Computed values

Sr2Pd5Au5 (space group Pmmm, orthorhombic), Ca replacing Sr (Ca_Sr) (next to 6 Au and 12 Pd), 1 in 4 / SCAN+rVV10 (remark: doubtful: it includes the strain energy of another functional's geometry) / substitutional energy 0.22 eV
PbBrI (space group P-62m, hexagonal) / DFT (r2SCAN) / effective mass of electrons 0.28 m_e